Crystal & Symmetry & Case & Method & Result \\
\hline
trigonal TiMoN2 & P-3m1 & (10-10) facet, 9.8 Å film & DFT-PBEsol & mean nearest-neighbour distance 2.076 angstrom; z_max − z_min of the slab's atomic positions 8.598 angstrom; separation of the closest pair of atoms 1.969 angstrom \\
tetragonal SnGeO4 & I-4m2 & (100) facet, 7.8 Å film & DFT-r2SCAN & mean nearest-neighbour distance 1.885 angstrom; z_max − z_min of the slab's atomic positions 6.438 angstrom; separation of the closest pair of atoms 1.744 angstrom \\
trigonal La2Pd4CdPb & P-3m1 & (10-10) facet, 8.1 Å film & DFT-PBEsol & mean nearest-neighbour distance 2.764 angstrom; z_max − z_min of the slab's atomic positions 6.270 angstrom; separation of the closest pair of atoms 2.665 angstrom \\
rhombohedral ZnGePAs & R3m & (11-20) facet, 5.9 Å film & DFT-PBEsol & mean nearest-neighbour distance 2.320 angstrom; z_max − z_min of the slab's atomic positions 4.408 angstrom; separation of the closest pair of atoms 2.240 angstrom \\
ZrAgGe & I4/mmm & (001) surface, 7.2 Å film & DFT-PBEsol & mean nearest-neighbour distance 2.740 angstrom; z_max − z_min of the slab's atomic positions 4.713 angstrom; separation of the closest pair of atoms 2.740 angstrom \\
theta-Al2O3 & C2/m & (001) facet, 16.5 Å film & DFT-PBE & mean nearest-neighbour distance 1.784 angstrom; z_max − z_min of the slab's atomic positions 15.41 angstrom; separation of the closest pair of atoms 1.715 angstrom \\
tetragonal HfTiO4 & I-4m2 & (100) facet, 3.9 Å film & DFT (LDA) & mean nearest-neighbour distance 1.879 angstrom; z_max − z_min of the slab's atomic positions 3.150 angstrom; separation of the closest pair of atoms 1.769 angstrom \\
PtNiGeSi & P21/m & (010) surface, 3.6 Å film & DFT-PBE & mean nearest-neighbour distance 2.294 angstrom; z_max − z_min of the slab's atomic positions 3.150 angstrom; separation of the closest pair of atoms 2.206 angstrom \\
rhombohedral GaS & R3m & freestanding sheet, 4 layers & PBE+D3(BJ) & mean nearest-neighbour distance 2.341 angstrom; z_max − z_min of the atomic positions 27.64 angstrom; average interlayer distance d 7.670 angstrom \\
MgHg4Te5 & I-4m2 & (100) surface, 9.2 Å film & DFT-PBEsol & mean nearest-neighbour distance 2.764 angstrom; z_max − z_min of the slab's atomic positions 7.493 angstrom; separation of the closest pair of atoms 2.748 angstrom \\
Ga6Te2Se3S & - & freestanding sheet & DFT-PBE & mean nearest-neighbour distance 2.487 angstrom; z_max − z_min of the atomic positions 5.300 angstrom; unit-cell parameter a 7.811 angstrom; lattice constant b 10.27 angstrom; mean bond length at the Se site for 3-fold coordination 2.514 angstrom; mean bond length at the S site for 3-fold coordination 2.403 angstrom \\
AlGa3N4 & - & freestanding sheet & DFT-PBE & mean nearest-neighbour distance 1.830 angstrom; z_max − z_min of the atomic positions 0.000 angstrom; unit-cell parameter a 6.385 angstrom; mean bond length at the Al site for 3-fold coordination 1.808 angstrom; mean bond length at the Ga site for 3-fold coordination 1.855 angstrom \\